hydroxylated m-HfO2(-111) with terminal and bridging OH coverages of 2.3 and 2.3 nm⁻², F atom (in C5HF6O2; bonded to C; one of 6 alike) of reacted hexafluoroacetylacetone (enol) (split into C5HF6O2 (on Hf) and H (on O)), surface coverage 0.76 nm⁻²
functional: PBEsol ΔSCF on r²SCAN+rVV10 geometries
remark: its lab check passed, but had no case like this; other products may be lower
core-level F 1s binding energy (from the vacuum level of the adsorbate-free surface, calibrated to one measured line): 693.42 eV

hydroxylated α-Al2O3(0001), with 15.3 bridging OH per nm², F atom (bonded to Si; accepting 2 H bonds from O; one of 4 alike) of intact adsorbed SiF4, coverage 0.73 per nm²
functional: HSE06 ΔSCF on r²SCAN+rVV10 geometries
remark: its lab check passed, but had no case like this; a bond of the surface opens
core-level F 1s binding energy (from the vacuum level of the adsorbate-free surface, calibrated to one measured line): 690.09 eV

α-quartz SiO2(0001) with 9.7 F per nm², surface F atom (bonded to Si; 0.9 Å below the surface's top heavy atom; one of 7 alike)
functional: HSE06 ΔSCF on r²SCAN+rVV10 geometries
remark: its lab check passed, but had no case like this
core-level F 1s binding energy (from the vacuum level, calibrated to one measured line): 693.46 eV